Calculated properties

With CAM-B3LYP, we obtain for InGa2P3 in I-4m2, #119 a calculated minimum direct band gap of 4.792 eV.
Calculations on Lu2HfZrN2O4 in C2, #5 with PBEsol yield an electron effective mass of 0.57 m₀.
With HSE06, we obtain for NaGaAs in C2/m, #12 a min. Ga–1NN distance of 2.516 Å and a distance from gallium to the furthest atom in its first coordination sphere of 2.612 Å.
With PBE0@PBE, we obtain for vacancy-ordered double perovskite Rb2SnBr6 in Fm-3m, #225 (+2.25% (001) biaxial strain) a calculated minimum direct band gap of 3.052 eV.
Calculations on Au2CdI4 in I-42m, #121 with HSE06 yield a theoretical density of 6.315 g cm⁻³, an average nearest-neighbor distance ⟨dNN⟩ of 2.810 Å, a length of lattice vector a of 6.511 Å, a lattice parameter c of 12.58 Å and an average of the 4 shortest interatomic distances from the Au site of 2.808 Å.
Calculations on Mg2SeTe in R3m, #160 (-1.2% (0001) biaxial strain) with PBEsol yield an atomic volume of 29.2 A^3/atom.
Calculations on Rb2PdF6 in Fm-3m, #225 with PBEsol (remark: without LO-TO splitting) yield a highest Γ-point phonon frequency of 590 cm-1.
With LDA, we obtain for CsSbCl6 in R-3, #148 (+2.4% (0001) biaxial strain, out-of-plane dimension fixed) an E_strained − E_unstrained of 3.992 meV/atom and an avg. in-plane stress (+ = tension) of 0.897 GPa.
Calculations on Rh2CdHg3 in Cmmm, #65 ([010] axis strained uniaxially by +1.5%) with HSE06 yield a DOS near EF (about ±0.2 eV) of 0.261 states/eV per atom, an E_strained − E_unstrained of 1.193 meV/atom and a uniaxial stress (tension positive) of 1.390 GPa.
In the lab, PtSi (B31, Pnma) shows a band gap of 0 eV (a metal, no gap). With HSE06, we obtain for PtSi in Pm-3m, #221 a calculated band-gap energy of 0.00 eV.
With LDA, we obtain for ScAl3 in R-3m, #166 an atomic volume of 16.4 A^3/atom.
Calculations on AgBGeO4 in I-4 with PET-OMAD-S (machine-learned potential) yield a Hill shear modulus of 41.69 GPa, an aggregate Young's modulus Y (VRH) of 110.2 GPa, an elastic stiffness coefficient c11 of 165.8 GPa, an elastic stiffness coefficient c12 of 76.75 GPa, an elastic stiffness coefficient c13 of 81.88 GPa and an elastic stiffness coefficient c33 of 122.2 GPa.